Calculated properties

Ti₄Fe₃Ni in Pmmm by r²SCAN -> net magnetization 0.18 μB/atom
Sr2RuGa6 in P-3m1 by r²SCAN -> C11 75.8 GPa, C12 38.7 GPa, C13 48.3 GPa, C33 113 GPa, C44 40.7 GPa, C14 2.6 GPa